DFT results

## ZnPd$_{6}$La$_{2}$ (P$\bar{3}$m1), neutral V$_{La}$ defect, 27-atom cell
r2SCAN+SOC results
density of states within about 0.4 eV of the Fermi energy: 0.346 states/eV per atom

## SnZnF$_{6}$ (R$\bar{3}$), Pb$_{Sn}$ defect, 1 in 4
HSEsol results
calculated maximum bandgap in the neighbourhood of the Fermi energy: 5.185 eV
calculated energy gap between occupied and unoccupied states: 5.185 eV

## W$_{2}$V$_{11}$ (R$\bar{3}$m), neutral Vac$_{V}$ defect (6-fold site), 52-atom cell, W-rich
PET-OMAD-S (machine-learned potential) results
E$_{f}$: 2.2 eV

## ZrNiSi (P4/nmm), (001) surface, 19.0 Å film
r2SCAN+rVV10 results
γ$_{surf}$: 2.0 J/m^2

## KInGe2O6 (C2/c), Cl substituting for O (site 2 of 3), 1 in 24
MS0 results
calculated maximum bandgap in the neighbourhood of the Fermi energy: 2.709 eV
calculated energy gap between occupied and unoccupied states: 0.000 eV

## CrTmO$_{4}$ (I4$_{1}$/amd)
r2SCAN+SOC results
max. atomic spin moment m$_{s}$: 1.775 μB
largest single-atom μ$_{orb}$ (magnitude): 1.072 μB

## Hg3S2Se (Cmc21), (010) surface, 10.9 Å film
r2SCAN+D4 results
electron affinity χ: 4.9 eV

## K$_{2}$Rb$_{2}$OBr$_{2}$ (I4/mmm)
PBEsol results
lowest ω$_{opt}$(Γ) (< 0 if imaginary): 42.36 cm⁻¹

## Ba2Mg17 (R-3m)
r2SCAN results
density of states within about 0.4 eV of the Fermi energy: 0.492 states/eV per atom

## SnZrSe$_{4}$ (P2/c), two-dimensional structure, 2 layers
HSE06+D3 results
calculated E$_{g}$ (direct): 1.294 eV

## double perovskite CoFeLa$_{2}$O$_{6}$ (R$\bar{3}$), Sn$_{Co}$ defect, 1 in 4
r2SCAN results
cell length a: 5.549 Å
lattice parameter c: 13.37 Å
average distance from the dopant site to its 6 nearest neighbors: 2.027 Å
relative change in mean atomic volume: 3.521 %

## Na$_{2}$H$_{4}$AlO$_{4}$Cl (P4/nmm), N$_{O}$ defect, 1 in 16
HSEsol results
calculated energy gap between occupied and unoccupied states: 3.402 eV
net spin magnetic moment per cell: 1 μB
max. atomic spin moment m$_{s}$: 0.595 μB

## TaNb3Ru4 (P4/mmm)
PBEsol results
calculated band gap: 0.0 eV

## BiAuRb$_{2}$ (Cmcm), Mn$_{Au}$ defect, 1 in 8
r2SCAN results
net spin magnetic moment per cell: 4 μB
max. atomic spin moment m$_{s}$: 4.169 μB

## AlPt$_{4}$Sc$_{2}$Ge (Amm2)
rSCAN results
density of states within about 0.4 eV of the Fermi energy: 0.292 states/eV per atom

## GaAgAu$_{5}$ (P4/mmm), Li$_{Ga}$ defect, 1 in 4
r2SCAN results
density of states within about 0.4 eV of the Fermi energy: 0.287 states/eV per atom

## Sn$_{4}$AgAuNi$_{2}$ (C2/m)
r2SCAN results
volume per atom: 20 A^3/atom

## TiS$_{2}$ (I4/m), neutral V$_{Ti}$ defect, 36-atom cell
r2SCAN results
mean outward displacement of first-shell atoms from the defect site: 0.232 Å
maximum host-atom displacement: 0.933 Å

## YNa$_{2}$KBr$_{5}$Cl (P1)
LDA results
remark: doubtful: it includes the strain energy of another functional's geometry
enthalpy of mixing ΔH$_{mix}$ from the R3 end members KNa$_{2}$YCl$_{6}$ and KNa$_{2}$YBr$_{6}$: -1.458 meV/atom

## InAgPdHf (F$\bar{4}$3m)
PBEsol results
K$_{0}$: 145 GPa

## Ba2Sr2Zn (I4/mmm), (101) surface, 12.1 Å film
HSE06 results
calculated band gap: 0.0 eV

## Al$_{5}$In$_{2}$P$_{2}$As$_{5}$ (R3m)
HSE06 results
calculated maximum bandgap in the neighbourhood of the Fermi energy: 1.505 eV
calculated energy gap between occupied and unoccupied states: 1.505 eV

## IrFeRuSi (F$\bar{4}$3m)
PBEsol results
Θ$_{D}$ (elastic): 423.0 K

## Bi$_{3}$Sb$_{3}$S$_{4}$Te$_{5}$ (P1), two-dimensional structure, 1 layer
rVV10 results
formation energy: -0.2 eV/atom

## Sn$_{2}$Ca (R$\bar{3}$m), (11$\bar{2}$0) surface, 4.4 Å film
r2SCAN results
avg. NN distance r$_{NN}$: 2.912 Å
distance between the top and bottom atomic planes of the slab: 2.032 Å
shortest nearest-neighbor distance: 2.785 Å

## LiFeO3 (R-3), neutral Li-on-Fe antisite, 40-atom cell
LAK results
net spin magnetic moment per cell: 3 μB
max. atomic spin moment m$_{s}$: 2.605 μB

## rutile-like CoC$_{4}$N$_{6}$, Se$_{N}$ defect (next to 1 C), 1 in 24
PBEsol results
energy of substitution: 2.0 eV

## AcNaPo$_{2}$ (R$\bar{3}$m)
PBEsol results
volume per atom: 38 A^3/atom

## Nb$_{2}$HfN (P4/nmm), (100) surface, 9.7 Å film
HSE06 results
remark: doubtful: it includes the strain energy of another functional's geometry
γ$_{surf}$: 2.4 J/m^2

## Al$_{4}$GaP$_{2}$As$_{3}$ (Imm2)
HSE06 results
formation energy: -0.6 eV/atom

## CuRhScSi$_{2}$ (I$\bar{4}$m2)
r2SCAN+rVV10 results
density of states within about 0.4 eV of the Fermi energy: 0.537 states/eV per atom

## Cu$_{3}$Zr (P6$_{3}$/mmc), (0001) surface, 4.2 Å film
SevenNet-l3i5 (machine-learned potential) results
γ$_{surf}$: 1.5 J/m^2